ordered GaTe₀.₂₅Se₀.₅S₀.₂₅ [P3m1], P3m1 ordered phase, 12% dissimilar pairs
functional: PBEsol+D3(BJ)
configurational energy relative to the ordered P3m1 structure containing 25% unlike pairs: -0.033 meV atom⁻¹

CdSnGe2O7 [C2], +2% uniaxial strain along [100], other dimensions held
functional: HSE06@PBE
calculated minimum vertical band gap: 3.691 eV

ordered W₀.₅Mo₀.₅Si₂ [P2], (001) in-plane biaxial strain of +1%
functional: PET-OMat-S (machine-learned potential)
volume: 13.8 A^3/atom

BiCuSeO [P4/nmm], -0.8% uniaxial strain parallel to [100]
functional: DFT-PBE
volume: 17.6 A^3/atom

ordered KCuSe₀.₅Te₀.₅ [P4mm]
functional: DFT-PBEsol
conduction-band effective mass: 0.11 m_e

Sn₃ZnSeTe₃ [R3m]
functional: DFT-PBE
volume: 39.5 A^3/atom

Ag₂Cu₃NiSn₂ [Pm]
functional: PET-OMat-S (machine-learned potential)
min. optical phonon freq. at Γ (imag. as negative): 54.11 cm-1

WMo3N4 [P-3m1], -2% biaxial strain in the (0001) plane
functional: DFT-PBE
lattice strain perpendicular to the (0001) planes: 1.153 %

PtPdNi₂Si₄ [Pm], (100) in-plane biaxial strain of -2%
functional: SCAN
density of states within about 0.2 eV of the Fermi energy: 0.254 states/eV per atom

VTaGe₄ [Pmc2₁], +1% uniaxial strain parallel to [001]
functional: DFT-PBE
density of states within about 0.4 eV of the Fermi energy: 0.572 states/eV per atom

ordered W₀.₅Mo₀.₅O₂ [P6̄m2]
functional: r²SCAN+rVV10
hole effective mass (harmonic mean over directions): 0.502 m_e
arithmetic mean of the Voigt and Reuss shear moduli: 65.37 GPa
Young's modulus E in the Hill approximation: 165.3 GPa
elastic modulus C11: 544.5 GPa
elastic modulus C12: 191.6 GPa

indium gallium zinc oxide [R3m]
functional: DFT (LDA)
calculated band gap: 0.95 eV
experimental value: InGaZnO4 (phase not stated): band gap 3.4 eV